DFT results

## AgAuIn₄ (Ama2)
r2SCAN results
remark: doubtful: the cells may differ in a second way, such as a distortion that only some of them made, so their differences needn't come from the stated change
energy per atom referenced to the P6̄m2 atomic arrangement: -7.791 meV per atom

## LiSr₂AgP₂ (Pmmn)
r2SCAN results
energy per atom referenced to the P6̄m2 atomic arrangement: -1.564 meV per atom

## HfZrSbAs (P6₃mc)
MS2 results
remark: doubtful: it includes the strain energy of another functional's geometry
energy per atom referenced to the P6̄m2 atomic arrangement: -0.702 meV per atom

## Pt₂Zn₄GaSi (P6̄)
HSE06 results
remark: doubtful: it includes the strain energy of another functional's geometry
energy per atom referenced to the P6̄m2 atomic arrangement: -19.09 meV per atom

## Li₂Ba₂AsBi (Pmma)
PBEsol results
energy per atom referenced to the P6̄m2 atomic arrangement: 2.112 meV per atom

## Ni₃In₂Bi (P6/mmm), ordered P6/mmm structure with 33% unlike-atom pairs
LDA results
remark: doubtful: it includes the strain energy of another functional's geometry
energy per atom referenced to the P6̄m2 atomic arrangement: 23.51 meV per atom

## Zr₃CN₂ (P6₃/mmc)
LDA results
remark: doubtful: it includes the strain energy of another functional's geometry
energy per atom referenced to the P6̄m2 atomic arrangement: -4.707 meV per atom

## Cs₄RbKBi₂ (P6̄2m)
N12 results
remark: doubtful: it includes the strain energy of another functional's geometry
energy per atom referenced to the P6̄m2 atomic arrangement: -0.833 meV per atom